First-principles data

## NbW3S8 (space group P63/mmc, No. 194)
r²SCAN+SOC results
remark: doubtful: it includes the strain energy of another functional's geometry
energy relative to the Pmm2 order: -6.490 meV/atom

## InAl3P2As2 (space group I212121)
LAK results
remark: doubtful: it includes the strain energy of another functional's geometry
energy relative to the Pmm2 order: -5.010 meV/atom

## ordered Sn0.75Ge0.25O2 (space group Immm, No. 71)
rigid-ion Morse (force field) results
energy relative to the Pmm2 order: -4.738 meV/atom

## ordered W0.5Mo0.5O3 (space group Cmcm, No. 63), ordered Cmcm structure with 100% unlike-atom pairs
DFT (PBE) results
remark: doubtful: the cells may differ in a second way, such as a distortion that only some of them made, so their differences needn't come from the stated change
energy relative to the Pmm2 order: 2.605 meV/atom

## Hf3ZrO8 (space group Amm2)
revPBE results
remark: doubtful: it includes the strain energy of another functional's geometry
energy relative to the Pmm2 order: -0.035 meV/atom

## ordered MoS1.5Se0.5 (space group P21/m, No. 11)
DFT (LDA) results
remark: doubtful: it includes the strain energy of another functional's geometry
energy relative to the Pmm2 order: -0.723 meV/atom

## ordered In0.5Ga0.5P0.5Sb0.5 (space group I-4m2, No. 119)
SCAN results
remark: doubtful: it includes the strain energy of another functional's geometry
energy relative to the Pmm2 order: 6.729 meV/atom

## ordered Sc0.5In0.25Ga0.25N (space group Fmmm, No. 69)
DFT (r2SCAN) results
remark: doubtful: it includes the strain energy of another functional's geometry
energy relative to the Pmm2 order: 4.267 meV/atom

## Pb4SSeTe2 (space group Pmmm)
AM05 results
remark: doubtful: it includes the strain energy of another functional's geometry
energy relative to the Pmm2 order: 31.39 meV/atom

## Pb2ZrSnO6 (space group I4mm, No. 107)
MS2 results
remark: doubtful: it includes the strain energy of another functional's geometry
energy relative to the Pmm2 order: -12.96 meV/atom

## InGaAsSb (space group I-4m2)
PET-OMAD-S (machine-learned potential) results
energy relative to the Pmm2 order: 4.233 meV/atom

## LiNbSO (space group P2221, No. 17)
DFT (PBEsol) results
remark: doubtful: it includes the strain energy of another functional's geometry
energy relative to the Pmm2 order: 73.48 meV/atom